DFT results

FePt$_{4}$Co$_{3}$ (P$\bar{4}$m2), (001) biaxial strain, ε = +0.75% by DFT-PBEsol → lattice constant a 3.769 Å, lattice constant c 7.379 Å, density 16.05 g/cm³, mean distance to the nearest neighbour 2.578 Å, shortest distance from Co to its first shell of neighbours 2.542 Å, longest distance from Co to its first shell of neighbours 2.715 Å